H interstitial near the interface of noncrystalline SiO₂ on noncrystalline InGaZnO₄ (model 2), z = 1.5 Å into a-SiO₂ (z = 0 at interface 1), nearest bonded atoms 1 O at q = +1 and 1 O at q = -1 / HISS (remark: one site in one model; one charge is only metastable; includes a wider rearrangement of the stack; the H stays a proton, with its electrons on the stack's own atoms; its depth differs with its charge; the same calculation in HSE06 missed its lab check) / E_t − E_v (+1/-1), a-InGaZnO₄ 4.07 eV